Simulation summary

r2SCAN run on hexagonal Ba3ZrIr2O9 in P63/mmc, #194 finished: vibrational free energy at 50 K = 57 meV atom⁻¹, vibrational free energy at 100 K = 55 meV atom⁻¹, vibrational free energy at 200 K = 42 meV atom⁻¹, vibrational free energy at 298 K = 22 meV atom⁻¹, vibrational free energy at 600 K = -78 meV atom⁻¹, vibrational free energy at 1000 K = -267 meV atom⁻¹
r2SCAN+U run on orthorhombic CdCo(AsO4)(OH) in Pnma, #62 (remark: without LO-TO splitting) finished: highest-frequency Γ mode without LO–TO splitting = 3417 cm^-1